We ran PBEsol ΔSCF on r2SCAN+rVV10 geometries on a Hf atom (in C8H20HfN2; bonded to 2 N, and to 4 O of the surface) of the adsorbed product of the step O-H* + O-Hf(NEt2)3* → (O)2Hf(NEt2)2* + HNEt2 (earlier: Hf(NEt2)4 binds at O-H and loses NEt2 as HNEt2) on hydroxylated m-HfO2(-111) slab with 2.3 singly coordinated and 2.3 bridge-bonded OH groups per nm² of surface (surface concentration Γ = 0.76 nm⁻²) (remark: not checked against measurements; the product may have lower forms; less sure for a transition metal in a compound) and found that its core-level Hf 4f7/2 binding-energy shift (relative to Hf bonded to 4 N in gaseous Hf(NEt2)4) is 0.27 eV.